We ran ωB97M-V//ωB97X-D3(BJ) on the reaction Co(OH)(g) + e⁻ → Co⁺(g) + OH⁻(g) + e⁻ (remark: not checked against measurements; spin-contaminated) and found that its thermochemical threshold energy at 0 K is 9.30 eV.
When the cleavage of the Si–N bond by H$_3$PO$_4$ in water for the Si(OH)$_3$-NHSi(CH$_3$)$_3$ cluster model of SiCN (plus 3 explicit H2O, etchant conc. 1 M, proceeding associatively) is calculated with ωB97M-V/C-PCM//B3LYP-D4 (remark: this method missed its lab check), the Gibbs energy of the reactant complex relative to the separated reactants (25 °C) is 5.6 kJ/mol, the Gibbs energy of the first transition state relative to the separated reactants (Si-O forms, 25 °C) is 12.2 kJ/mol, the Gibbs energy of the intermediate relative to the separated reactants (adduct, 25 °C) is -1.1 kJ/mol, the Gibbs energy of the second transition state relative to the separated reactants (Si-N breaks and H transfer, 25 °C) is 18.0 kJ/mol and the Gibbs energy of the product complex relative to the separated reactants (25 °C) is -61.3 kJ/mol.
We ran rev-vdW-DF2//r2SCAN+rVV10 on the reaction 1/2 S2(g) → S(surface) on initially bare RuAl(110), after adsorbing 12.0 S per nm² (1.00 nm² cell) (remark: r2SCAN+rVV10 missed its lab check; a rebuilt layer, which a real surface needn't reach; r2SCAN+rVV10's magnetism here may be an artefact) and found that its mean reaction energy (from zero up to this coverage) is -2.21 eV and its mean reaction energy (from 8.0 per nm² up to this coverage) is -1.25 eV.
We ran B2GP-PLYP-D3(BJ)//ωB97X-D3(BJ) on the gas-phase dissociation SnMe3(CH2SiMe3) → SnMe3 + CH2SiMe3 (remark: not checked against measurements) and found that its bond dissociation energy at 0 K is 3.04 eV.